Within PBEsol with a finer k-mesh on r2SCAN+rVV10 geometries, an orthorhombic (Pca2_1) HfO₂(001) ferroelectric capacitor with W(110) electrodes at zero bias (8 cation planes thick, bcc W strained to fit the film, abrupt single-domain model, polarization counted from cubic fluorite, with 1/2 N added for each outermost cation at its top interface, polarized away from the top interface) (remark: not checked against measurements; includes any change in the interface's reconstruction) is found to have an energy change from the stoichiometric interface (relative to N2 at 0 K, uncorrected) of -2.14 eV per N added. a wurtzite Al₀.₆₇Sc₀.₃₃N(0001) thin-film capacitor with its top and bottom Mo(110) electrodes shorted together (8 cation planes thick, ordered alloy with zigzag chains of the rarer cation, bcc Mo strained to fit the film, abrupt single-domain model, with 1/3 N added for each outermost cation at its top interface, polarized away from the top interface) was studied in LDA on r2SCAN+rVV10 geometries (remark: not checked against measurements; an electrode reconstructed; includes any change in the interface's reconstruction), where its energy change from the stoichiometric interface (relative to N2 at 0 K, uncorrected) equals -1.60 eV per N added.